Simulation summary

Task: estimate the r2SCAN meta-GGA result for a recoiling N atom in Si3N4 (β-Si3N4 structure, on a threefold axis, bonded to 3 Si, 182-atom cell at 0 K, kicked along [-0.81 1 -0.19 -0.42], 18° from pointing at a bonded neighbour, on a line that passes 0.6 Å from the Si atom 1.6 Å ahead, one trajectory after a recoil of 32.6 eV) (remark: not checked against measurements).
Answer: total formation energy of the relaxed residual defects 9.64 eV